{"formula": "missing oxygen atom in a low-density amorphous InGaZnO4 network of 4.75 g/cm³", "case": "168-atom model no. 5, E_F = E_CBM, chemical potential from ½O2", "xc": "r2SCAN meta-GGA", "remark": "a learned potential made the glass; not checked against measurements", "lowest defect formation energy over all sites, charge state +2 [eV]": 2.88, "lowest defect formation energy over all sites, charge state 0 [eV]": 2.74}
{"formula": "amorphous SiO2 with 4.1×10¹⁴ OH/cm²", "case": "reaction O-[C5H13O2Si]* + Mo(NtBu)2(NMe2)2 → O-Mo(NtBu)2(NMe2)* + [C5H13O2Si]NMe2 (Mo(NtBu)2(NMe2)2 = bis(tert-butylimido)bis(dimethylamido)molybdenum) at a full inhibitor layer of trimethoxy(propyl)silane (bound by Si(nPr)(OMe)3 + H* → SiC5H13O2* + CH4O; 2.8 per nm²), surface cell area 1.45 nm², p = 10 Pa", "xc": "transition-state theory on ωB97M-V//r²SCAN+rVV10", "remark": "not checked against measurements; from a constrained structure, not a true saddle; one patch of a glass that a learned potential made; the final products' energy is unknown; the slab has a lower form; with estimated vibrations", "base-10 logarithm of the per-site net rate in s⁻¹ at 150 °C, assuming no competing reactions": -51.6, "base-10 logarithm of the per-site net rate in s⁻¹ at 250 °C, assuming no competing reactions": -43.3, "base-10 logarithm of the per-site net rate in s⁻¹ at 350 °C, assuming no competing reactions": -37.6}